Computed values

Formula  Space group  System  Functional  Remark  Result
In4Co  Ibam, no. 72  cell parameters taken from Mg4Co  GGA-PBEsol  -  ⟨d_NN⟩ 2.645 Å; average nearest-neighbor distance at the 2-coordinate In site 2.669 Å
aluminum tetraoxycarbide  Cmc21, no. 36  under uniaxial strain of +1% in the [100] direction, other dimensions fixed  HSE06  -  ⟨d_NN⟩ 1.805 Å; shortest bond length from C to its first coordination sphere 1.908 Å; d_max from C to its first coordination shell 1.962 Å
GdNiMg4Ge2  R-3m, no. 166  cell parameters taken from GdNiAl4Ge2  GGA-PBEsol  -  ⟨d_NN⟩ 2.563 Å; average distance from the Mg site to its first coordination shell 2.710 Å
SnCd4S2Te3  I4mm  on the lattice of SnGe4S2Te3  r²SCAN  -  ⟨d_NN⟩ 2.771 Å; average distance from the Cd site to its first coordination shell 2.990 Å
Hf2TiN  Cmmm, no. 65  cell parameters taken from Hf2ZrN  r²SCAN  -  ⟨d_NN⟩ 2.231 Å; average nearest-neighbor distance at the 2-coordinate Ti site 2.430 Å
SrSi4O9  P-6c2, no. 188  cell parameters taken from BaSi4O9  r²SCAN  -  ⟨d_NN⟩ 1.711 Å; average nearest-neighbor distance at the 6-coordinate Sr site 2.735 Å
ZrMo3S8  Imm2, no. 44  under biaxial strain of +2% in the (010) plane, other dimensions fixed  r2SCAN+D3(BJ)  -  ⟨d_NN⟩ 2.441 Å; shortest bond length from S to its first coordination sphere 2.424 Å; d_max from S to its first coordination shell 2.596 Å
CsRbSnI6  I-4m2, no. 119  -  GGA-PBEsol  -  ⟨d_NN⟩ 3.134 Å
Mo2S2SeTe  -  atomically thin sheet, +1.6% in-plane biaxial strain  HSE06  -  ⟨d_NN⟩ 2.465 Å; geometric thickness (center to center of the outermost atoms) 3.463 Å; shortest bond length from Te to its first coordination sphere 2.695 Å; d_max from Te to its first coordination shell 2.702 Å
RuCuAl  Imma, no. 74  under uniaxial strain of +1% in the [001] direction, other dimensions fixed  r²SCAN  -  ⟨d_NN⟩ 2.493 Å; shortest bond length from Ru to its first coordination sphere 2.761 Å; d_max from Ru to its first coordination shell 3.004 Å
Sn2Si4GeC  Pm, no. 6  applied [001]–[010] shear of +2.25%  r²SCAN  -  ⟨d_NN⟩ 2.203 Å; shortest bond length from Sn to its first coordination sphere 2.328 Å; d_max from Sn to its first coordination shell 2.733 Å
InTe2  P-3m1, no. 164  under biaxial strain of +1% in the (10-10) plane, other dimensions fixed  r²SCAN  -  ⟨d_NN⟩ 3.005 Å; shortest bond length from Te to its first coordination sphere 3.005 Å; d_max from Te to its first coordination shell 3.479 Å
CrNi2Al3  P4/mmm  +2% biaxial strain in the (001) plane, other dimensions held  r²SCAN  not the ground state  ⟨d_NN⟩ 2.543 Å; shortest bond length from Cr to its first coordination sphere 2.663 Å; d_max from Cr to its first coordination shell 3.076 Å
Ba2CdN2  I4/mmm, no. 139  under uniaxial strain of +1% in the [110] direction, other dimensions fixed  r²SCAN  -  ⟨d_NN⟩ 2.278 Å; shortest bond length from Ba to its first coordination sphere 2.606 Å; d_max from Ba to its first coordination shell 2.606 Å
Sn4ZnSeTe4  R3m, no. 160  cell parameters taken from Pb4ZnSeTe4  GGA-PBEsol  -  ⟨d_NN⟩ 2.944 Å; average nearest-neighbor distance at the 6-coordinate Sn site 3.175 Å
CrCu3  I4/mmm, no. 139  cell parameters taken from CrAl3  r²SCAN  -  ⟨d_NN⟩ 2.703 Å; average nearest-neighbor distance at the 12-coordinate Cu site 2.751 Å